{"compound": "Ga2Pd4ScY", "space_group": "No. 187", "method": "DFT (r2SCAN)", "bulk modulus K [GPa]": 123}
{"compound": "ordered Mg0.5Zn0.5Te", "space_group": "No. 122", "method": "GW (G0W0@r²SCAN)", "calculated Eg (direct) [eV]": 3.31, "quasiparticle weight at the valence band maximum": 0.78, "quasiparticle renormalization factor Z at the CBM": 0.81, "calculated energy gap including spin-orbit interaction [eV]": 3.05, "calculated minimum vertical band gap in the presence of SOC [eV]": 3.05}
{"compound": "AlCuNiRh", "space_group": "No. 216", "method": "DFT (r2SCAN)", "ΔHf [eV per atom]": -0.49}
{"compound": "Ga4Sc5Zn", "space_group": "No. 123", "method": "DFT (r2SCAN)", "450 nm reflectance [%]": 54, "550 nm reflectance [%]": 58, "633 nm reflectance [%]": 59, "650 nm reflectance [%]": 59}